Calculated properties

- Zr3Nb3N4 in R32: optB88-vdW volume 13.5 Å³ per atom
- orthorhombic PdPtSn2 in Pmn21, no. 31: MACE-MPA-0 (machine-learned potential) volume 20.1 Å³ per atom
- cubic Co4N in Pm-3m, no. 221, [111] axis strained uniaxially by +2%: GGA-PBEsol volume 10.0 Å³ per atom
- orthorhombic HfMoGe in Pnma, no. 62: BLYP volume 18.1 Å³ per atom